Simulation summary

| Crystal | Case | Method | Remark | Length of the reacting Mo–N bond in the transition-state structure [Å] | Length of the reacting Mo–C bond in the transition-state structure [Å] |
|---|---|---|---|---|---|
| bare Mo(110) slab | reaction [C6H17N2Si]* + Mo(cht)(CO)3 → [C6H17N2Si]Mo(cht)(CO)2* + CO (Mo(cht)(CO)3 = tricarbonyl(cycloheptatriene)molybdenum) at a full inhibitor layer of bis(dimethylamino)dimethylsilane (bound by SiMe2(NMe2)2 → SiC6H17N2* + ½ H2; 2.0 per nm²), 1.54 nm² supercell | r2SCAN+rVV10 | an unconfirmed saddle | 2.59 | 2.57 |